Calculated properties

- tetragonal Sr₂CaBiN in P4/mmm: r²SCAN and r²SCAN+rVV10 max. polar LO freq. 370 1/cm